rev-vdW-DF2 run on SiCl3/CoSi(100) with mixed Co/Si termination (remark: this method missed its lab check) finished: formation energy taking HCl(g), SiH4(g) and H2(g) as reference states = -3.85 eV
LDA on r2SCAN+rVV10 geometries run on La_Hf at the 180° domain wall on (100) in polar orthorhombic Hf0.5Zr0.5O2 (space group Pca2_1), with the tetragonal pattern reversed and the polar layers in register, cations ordered in planes that alternate along c, charge -1, defect at (0, 0, 0) of the non-polar parent's cell, one defect per 51 Å² of wall, wall moving with oxygen crossing the cation plane (remark: not checked against measurements; the wall slides freely from some places; uncorrected for its images' field, which can attract the wall) finished: overall migration barrier of the domain wall past the defect in the easier direction = 0.504 eV, highest overall energy barrier for domain-wall motion past the defect in the harder direction = 0.560 eV